Simulation summary

| compound | symmetry | theory | real part of the dielectric function at 633 nm | imaginary part of the dielectric constant at a wavelength of 633 nm |
|---|---|---|---|---|
| orthorhombic YNiRh2Si2 | Imma | r2SCAN meta-GGA | -0.69 | 20 |
| Pd5In | Cmmm | r2SCAN meta-GGA | -10 | 17 |
| TaAuZn2 | P4mm | r2SCAN meta-GGA | 2.2 | 23 |
| orthorhombic Zr2RuB6 | Pbam | r2SCAN meta-GGA | 3.2 | 17 |
| orthorhombic Pt2CuGe | Fmmm | r2SCAN meta-GGA | 1.6 | 20 |
| La3Mg2Pd3 | P63/mcm | r2SCAN meta-GGA | -4.3 | 16 |
| tetragonal Sr5Ag2Sn | I4/mcm | r2SCAN meta-GGA | -5.0 | 12 |
| hexagonal EuCo2Al9 | P6/mmm | r2SCAN meta-GGA | 6.0 | 34 |
| monoclinic Sc5Cu2Ga5 | C2/m | r2SCAN meta-GGA | 4.0 | 22 |
| PaNi2H6 | P6/mmm | r2SCAN meta-GGA | 8.4 | 11 |
| hexagonal Y3IrPtAgIn3 | P-6 | r2SCAN meta-GGA | 0.77 | 20 |
| tetragonal Sc2Zn2Ga | P4/mbm | r2SCAN meta-GGA | -2.9 | 17 |